{"formula": "monoclinic Sc3Sr3Sb4", "sg": "P21/m", "xc": "r2SCAN", "calculated density [g/cm^3]": 4.51, "formation energy with respect to competing phases [meV per atom]": 132, "cohesive energy [eV/atom]": 3.77, "N(E_F) [per eV per atom]": 0.36}
{"formula": "tetragonal FeV2H6", "sg": "I4/mmm", "xc": "r2SCAN", "calculated density [g/cm^3]": 4.72, "formation energy with respect to competing phases [meV per atom]": 55, "cohesive energy [eV/atom]": 3.25, "N(E_F) [per eV per atom]": 0.36}
{"formula": "tetragonal AlInBaSi", "sg": "I41", "xc": "r2SCAN", "calculated density [g/cm^3]": 4.82, "formation energy with respect to competing phases [meV per atom]": 92, "cohesive energy [eV/atom]": 3.56, "N(E_F) [per eV per atom]": 0.08}
{"formula": "rhombohedral AlFe2C", "sg": "R-3m", "xc": "PBEsol", "calculated density [g/cm^3]": 6.09, "formation energy with respect to competing phases [meV per atom]": 75, "N(E_F) [per eV per atom]": 0.69}
{"formula": "hexagonal GaFeB", "sg": "P-6m2", "xc": "r2SCAN", "calculated density [g/cm^3]": 6.70, "formation energy with respect to competing phases [meV per atom]": 68, "cohesive energy [eV/atom]": 4.67, "N(E_F) [per eV per atom]": 0.25}
{"formula": "monoclinic SnIn2Ba2N4", "sg": "P21/m", "xc": "r2SCAN", "calculated density [g/cm^3]": 5.28, "formation energy with respect to competing phases [meV per atom]": 32, "cohesive energy [eV/atom]": 3.94, "N(E_F) [per eV per atom]": 0.38}
{"formula": "hexagonal Sn2Ca", "sg": "P63/mmc", "xc": "r²SCAN+rVV10", "calculated density [g/cm^3]": 4.89, "formation energy with respect to competing phases [meV per atom]": 93, "cohesive energy [eV/atom]": 3.52, "N(E_F) [per eV per atom]": 0.41}
{"formula": "Ni2Mo3O8", "sg": "P63mc", "xc": "r²SCAN+U+rVV10", "calculated density [g/cm^3]": 6.29, "formation energy with respect to competing phases [meV per atom]": 130}
{"formula": "rhombohedral Os3MoTh2", "sg": "R-3m", "xc": "r2SCAN", "calculated density [g/cm^3]": 16.06, "cohesive energy [eV/atom]": 7.21, "N(E_F) [per eV per atom]": 0.898}
{"formula": "orthorhombic WTiZrS7", "sg": "Pmma", "xc": "r²SCAN+rVV10", "calculated density [g/cm^3]": 3.79, "formation energy with respect to competing phases [meV per atom]": 232, "cohesive energy [eV/atom]": 5.16, "N(E_F) [per eV per atom]": 0.02}
{"formula": "AgZnAlO3", "sg": "Cm", "xc": "r2SCAN", "calculated density [g/cm^3]": 5.98, "formation energy with respect to competing phases [meV per atom]": 54, "cohesive energy [eV/atom]": 4.69}
{"formula": "tetragonal Nb2Hf4CrMnN6", "sg": "P4mm", "xc": "r2SCAN", "calculated density [g/cm^3]": 11.06, "cohesive energy [eV/atom]": 6.68, "N(E_F) [per eV per atom]": 0.256}